Computed values

At the PET-MAD-S 1.6 (machine-learned potential) level, FrRb₂NbTe₄ in #121 shows an atomic volume of 46 Å3/atom. At the mTASK level, BaTa₂S₆ in #12 shows a hole effective mass (harmonic mean over directions) of 0.708 m₀. According to DFT (PBEsol), Cr2VNb2N5 in P1 (P1 order) (remark: doubtful: the cells may be in different spin or electronic states, so their differences needn't come from the stated change) has a magnetic moment per atom of 0.4 μB/atom. At the r2SCAN meta-GGA level, Lu2ZnGe2 in Immm shows a bulk modulus K of 88 GPa.